formula; system; theory; remark; result
SiH3CH3* → CH3* + SiH3* on Si-precovered (14.4 nm⁻²) Ru/Si-terminated CsCl-type RuSi(110); 0.97 nm² cell; harmonic transition-state theory on rev-vdW-DF2; "this method missed its lab check on clean surfaces' barriers; the surface itself rearranges; the layer rearranges into a higher form than its reference, and a lower one may exist"; log10 of the backward rate constant in s⁻¹ (300 °C, per site at unit coverages) -9.2
surface reaction Si2H6(ads) → 2 SiH3(ads) on Co/Si-terminated CoSi(100) with 3.4 CH2CHCH2 per nm² coadsorbed; 1.17 nm² cell; harmonic transition-state theory on rev-vdW-DF2; "this method missed its lab check on clean surfaces' barriers; the layer rearranges into a higher form than its reference, and a lower one may exist; only an estimate, as no saddle converged"; "log10 of the backward rate constant in s⁻¹ (300 °C, per site at unit coverages) 3.4; log10 of the reaction probability per collision from the gas (300 °C, if the layer doesn't block it) -0.1"
splitting of CHCHCCCH* into C2H2* + CHCC* on the mixed cobalt/silicon-terminated CoSi2(110) surface; -; harmonic transition-state theory on rev-vdW-DF2; this method missed its lab check on barriers; log10 of the backward rate constant in s⁻¹ (300 °C, per site at unit coverages) 1.1
scission of surface-bound CCHCH2CCCHCHC into surface-bound CCH2CHC and CCHCHC on Rh(211) predosed with O to 5.6 atoms/nm²; 1.07 nm² cell; harmonic transition-state theory on RPBE//rev-vdW-DF2; "the layer rearranges into a higher form than its reference, and a lower one may exist; the barrier may be too high, as the path starts above the reactants' lowest state; the saddle has no imaginary mode on a rigid slab; the surface itself rearranges; the search may have missed a lower arrangement of the layer"; log10 of the backward rate constant in s⁻¹ (300 °C, per site at unit coverages) -1.4
reaction CH3CNCH2* → CH3C* + CH2N* on Al/Cu-terminated θ-CuAl2(101); -; harmonic transition-state theory on optB88-vdW//rev-vdW-DF2; "the same calculation in rev-vdW-DF2 missed its lab check on barriers; a lower minimum than the products' lies just after the saddle"; log10 of the backward rate constant in s⁻¹ (300 °C, per site at unit coverages) 3.0
reaction Ru(Me-amd)2(CO)2* → Ru(Me-amd)(CO)2* + Me-amd* on Ru(10-15) precovered with 17.7 Si per nm²; 1.69 nm² cell, Me-amd: N,N'-dimethylacetamidinate; harmonic transition-state theory on rev-vdW-DF2; "this method missed its lab check on clean surfaces' barriers; the surface itself rearranges; the layer rearranges into a lower form than its reference; the layer is metastable; DFT didn't follow the whole path"; log10 of the backward rate constant in s⁻¹ (300 °C, per site at unit coverages) -14.1
reaction Si3H8* → SiH3SiH2SiH2* + H* on Si-terminated MnP-type RhSi(011) (axes b < a < c) precovered with 4.4 PF3 per nm²; 1.58 nm² cell; harmonic transition-state theory on optB88-vdW//rev-vdW-DF2; "the same calculation in rev-vdW-DF2 missed its lab check on clean surfaces' barriers; the saddle has no imaginary mode on a rigid slab"; log10 of the backward rate constant in s⁻¹ (300 °C, per site at unit coverages) 8.9
the reaction H2O* + Cl* → HCl* + OH* on Mo(110) precovered with 5.3 Cl per nm²; 1.12 nm² cell; harmonic transition-state theory on rev-vdW-DF2; "this method missed its lab check on clean surfaces' barriers; an adsorbed state may be short-lived; the saddle has no imaginary mode on a rigid slab; the layer rearranges into a higher form than its reference, and a lower one may exist"; log10 of the backward rate constant in s⁻¹ (300 °C, per site at unit coverages) 11.0
the reaction CH3N* → CH3* + N* on Si/Ti-terminated Ti5Si3(0001); -; harmonic transition-state theory on optB88-vdW//rev-vdW-DF2; "the same calculation in rev-vdW-DF2 missed its lab check on barriers; the program warned about an electronic state; an adsorbed atom has sunk below the surface"; log10 of the backward rate constant in s⁻¹ (300 °C, per site at unit coverages) -23.2
the reaction Al(CH3)* → Al* + CH3* on Al/Ir-terminated IrAl(110) precovered with 9.8 Al per nm²; 1.02 nm² cell; harmonic transition-state theory on RPBE//rev-vdW-DF2; the search may have missed a lower arrangement of the layer; log10 of the backward rate constant in s⁻¹ (300 °C, per site at unit coverages) 6.2
reaction Zr(N(CH3)2)3(Cp)* + H* → Zr(N(CH3)2)3* + CpH* on Al-terminated D023-ZrAl3(110); -; harmonic transition-state theory on r²SCAN+rVV10//rev-vdW-DF2; "the same calculation in rev-vdW-DF2 missed its lab check on barriers; a lower path, on which other bonds change too, may exist"; log10 of the backward rate constant in s⁻¹ (300 °C, per site at unit coverages) -2.9
transfer of one nitrogen atom from N2O* to the surface, leaving NO*, on Ir(111) initially covered with 1.9 Cp rings/nm²; 1.61 nm² cell; harmonic transition-state theory on optB88-vdW//rev-vdW-DF2; "the same calculation in rev-vdW-DF2 missed its lab check on clean surfaces' barriers; the layer has a lower arrangement that the search missed; the barrier may be too high, as the path starts above the reactants' lowest state; counts from the reactant's rearranged layer; the top may be too high, as its layer is in a higher form than the reactant's"; "log10 of the backward rate constant in s⁻¹ (300 °C, per site at unit coverages) -1.2; log10 of the reaction probability per collision from the gas (300 °C, if the layer doesn't block it) -1.7"